Computed values

crystal; case; method; remark; result
amorphous Al2O3 on an amorphous InGaZn4O7 substrate; "Zn atom (bonded to 3 O at 1.97 to 2.16 Å and 1 Zn at 2.81 Å; 1.8 Å from the defect's centre; 2.9 Å into the amorphous InGaZn4O7 from the interface) at an O vacancy (charge 0; 2.2 Å into the amorphous InGaZn4O7 from the interface) in a stack"; r2SCAN ΔSCF on HSE06 geometries; "atoms' shifts narrowly missed their lab check; one small model of the interface"; core-level Zn 2p binding-energy shift (relative to the same atom without the defect) 0.14 eV
amorphous In-Zn-O with In:Zn = 1:1; "Zn atom (neighbours O at 1.93, 1.96 and 2.11 Å; H at 1.70 Å; nearest metal Zn at 2.62 Å; 1.7 Å from the defect) at interstitial H (charge -1; as H on metal; nearest metals Zn at 1.7 Å, Zn at 1.7 Å, Zn at 2.1 Å, In at 3.4 Å and Zn at 3.5 Å)"; HSE06 ΔSCF on r2SCAN geometries; "not checked against measurements; a learned potential made the glass; usually not the lowest form at this charge; includes a lasting rearrangement of the glass; without the cell's charged background, about 0.2 eV higher per unit of positive charge"; core-level Zn 2p binding-energy shift (relative to its element's mean in the defect-free film) 0.43 eV
amorphous InGaZnO_x (In/Ga/Zn molar ratio 5/1/6); "Zn atom (neighbours O at 1.90, 1.94 and 1.99 Å; H at 1.81 Å; nearest metal Zn at 2.88 Å; 1.74 Å from the defect) at an O vacancy holding one H (charge +1; as H on metal; the missing O was bonded to 2 In and 2 Zn; nearest metals Zn at 1.7 Å, In at 2.0 Å, In at 2.6 Å, Zn at 2.8 Å and Zn at 3.0 Å)"; r2SCAN ΔSCF; "not checked against measurements; a learned potential made the glass; without the cell's charged background, about 0.2 eV higher per unit of positive charge"; core-level Zn 2p binding-energy shift (relative to its element's mean in the defect-free film) 0.27 eV
amorphous In-Zn oxide (In:Zn = 1:2); "Zn atom (with a share of the trapped electrons; neighbours O at 1.90 and 2.05 Å; nearest metal Zn at 2.39 Å; 1.72 Å from the defect) at an O vacancy (charge 0; the missing O was bonded to 1 In and 3 Zn; nearest metals Zn at 1.7 Å, Zn at 1.8 Å, In at 2.2 Å, Zn at 2.7 Å and In at 3.0 Å)"; r2SCAN ΔSCF; "not checked against measurements; a learned potential made the glass; it may ionize in a larger cell; includes a lasting rearrangement of the glass"; core-level Zn 2p binding-energy shift (relative to its element's mean in the defect-free film) 0.18 eV
amorphous InGaZnO_x (In/Ga/Zn molar ratio 3/1/1); "Zn atom (neighbours O at 1.89, 1.96 and 2.05 Å; H at 1.61 Å; nearest metal In at 2.93 Å; 1.61 Å from the defect) at interstitial H (charge -1; as H on metal; nearest metals Zn at 1.6 Å, In at 1.9 Å, In at 3.0 Å, In at 3.4 Å and In at 3.5 Å)"; LAK ΔSCF on r2SCAN geometries; "not checked against measurements; a learned potential made the glass; usually not the lowest form at this charge; without the cell's charged background, about 0.2 eV higher per unit of positive charge"; core-level Zn 2p binding-energy shift (relative to its element's mean in the defect-free film) 0.00 eV
amorphous InGaZnO_x (In/Ga/Zn molar ratio 1/1/4); "Zn atom (neighbours O at 1.92, 1.93, 1.99 and 2.11 Å; nearest metal Zn at 2.91 Å; 2.34 Å from the defect) at interstitial H (charge +1; as a hydroxyl; nearest metals Zn at 2.3 Å, Ga at 2.6 Å, Ga at 2.7 Å, In at 2.9 Å and Zn at 2.9 Å)"; LAK ΔSCF on r2SCAN geometries; "not checked against measurements; a learned potential made the glass; without the cell's charged background, about 0.2 eV higher per unit of positive charge"; core-level Zn 2p binding-energy shift (relative to its element's mean in the defect-free film) -0.02 eV
amorphous InGaZnO_x (In/Ga/Zn molar ratio 1/2/1); metal atom (of those within 4 Å) whose 1s level changes most at interstitial H (charge +1); LAK ΔSCF on r2SCAN geometries; "not checked against measurements; a learned potential made the glass; without the cell's charged background, about 0.2 eV higher per unit of positive charge; some sites include a lasting rearrangement of the glass"; core-level Zn 2p binding-energy shift (relative to its element's mean in the defect-free film, highest of 13 sites where that is Zn) 0.97 eV
amorphous Ga-Zn-O with Ga:Zn = 1:5; "Zn atom (neighbours O at 1.86, 1.95, 1.96 and 2.10 Å; nearest metal Zn at 2.62 Å; 2.49 Å from the defect) at interstitial H (charge +1; as a hydroxyl; nearest metals Zn at 2.4 Å, Zn at 2.5 Å, Zn at 2.6 Å, Zn at 2.8 Å and Zn at 2.8 Å)"; HSE06 ΔSCF on r2SCAN geometries; "not checked against measurements; a learned potential made the glass; without the cell's charged background, about 0.2 eV higher per unit of positive charge"; core-level Zn 2p binding-energy shift (relative to its element's mean in the defect-free film) -0.38 eV
amorphous HfO2 on an amorphous In3GaZn2O8 substrate; "Zn atom (bonded to 5 O at 1.89 to 2.25 Å; 3.0 Å from the defect's centre; 1.1 Å into the amorphous In3GaZn2O8 from the interface) at an O vacancy with added NH (charge +6; 0.7 Å into the amorphous In3GaZn2O8 from the interface) in a stack"; HSE06 ΔSCF; "atoms' shifts narrowly missed their lab check; one small model of the interface; includes a wider rearrangement of the stack; atoms move off their sites; the passivant doesn't stay bonded at the defect; a lower structure may be missing"; core-level Zn 2p binding-energy shift (relative to the same atom without the defect) 1.65 eV